First-principles data

Zn$_2$GaAl$_3$O$_8$ (Cm, no. 8)
functional: MACE-MPA-0+D3(BJ) (machine-learned potential)
enthalpy of formation: -2.46 eV atom⁻¹

Li$_6$AsO$_5$Cl (F$\bar{4}$3m, no. 216)
functional: SevenNet-l3i5 (machine-learned potential)
enthalpy of formation: -1.87 eV atom⁻¹

ZrSnSe$_4$ (P$\bar{3}$m1, no. 164)
functional: PET-OMat-S (machine-learned potential)
remark: doubtful: it includes the strain energy of another functional's geometry
enthalpy of formation: -0.84 eV atom⁻¹

MgCdZnO$_3$ (P3m1, no. 156)
functional: MACE-MPA-0 (machine-learned potential)
enthalpy of formation: -1.78 eV atom⁻¹